Calculations on a (010) slab of Si$_{3}$GeSn$_{2}$ [Imm2] (H-terminated 8.3 Å slab) with HSE06@PBE yield a calculated smallest direct gap of 1.317 eV. With r2SCAN meta-GGA, we obtain for a (010) slab of lithium cuprate [Immm] (5.6-Å-thick slab) a magnetic moment of 0.2 μB per atom. With GGA-PBEsol, we obtain for the (11-20) surface of wurtzite ZnS [P63mc] (11.3 Å film) an electron affinity of 3.6 eV. When ZnS (cubic, F-43m) is measured, the electron affinity is 3.9 eV (298 K). With PET-OMat-S (machine-learned potential), we obtain for Ga$_{6}$Al$_{5}$InAs$_{3}$Sb$_{9}$ [Cm] a volume of 29 Å³ per atom.